Computed values

With EAM (force field), we obtain for Ni2CuAl (I-4m2, #119) (remark: without LO-TO splitting) an ω_max(Γ) of 322 1/cm.
With HISS, we obtain for RhPd4Pt4 (Cm, #8) a calculated electronic band gap of 0.00 eV.